V6PtZn (Pm-3, #200) by r2SCAN -> density 8.720 g/cm³, mean distance to the nearest neighbour 2.446 Å, lattice constant a 4.759 Å, mean distance from the Zn site to its 12 nearest neighbours 2.662 Å
Nb4V3WAl4 (P2/m, #10) by r2SCAN -> density 7.146 g/cm³, mean distance to the nearest neighbour 2.665 Å, lattice constant a 4.993 Å, lattice constant b 5.155 Å, lattice constant c 7.369 Å, β of the conventional cell 90.51 °